* silver sulfide (space group Cmcm, orthorhombic): derived from r2SCAN and from the RPA on the volume (on r2SCAN's orbitals) contraction due to the RPA correction 2.6 %
* silver metasilicate (space group P212121, orthorhombic): derived from r2SCAN and from the RPA on the volume (on r2SCAN's orbitals) contraction due to the RPA correction 0.2 %
* rubidium silver oxide (Rb3AgO) (space group P63/mmc, hexagonal): derived from r2SCAN and from the RPA on the volume (on r2SCAN's orbitals) contraction due to the RPA correction 3.4 %
* AgBBr4 (space group I-4, tetragonal): derived from r2SCAN and from the RPA on the volume (on r2SCAN's orbitals) contraction due to the RPA correction 4.9 %
* cesium silver iodide (CsAgI2) (space group Cmcm, orthorhombic): derived from r2SCAN and from the RPA on the volume (on r2SCAN's orbitals) contraction due to the RPA correction 4.0 %
* cesium silver iodide (Cs2AgI) (space group Fm-3m, cubic): derived from r2SCAN and from the RPA on the volume (on r2SCAN's orbitals) contraction due to the RPA correction 4.4 %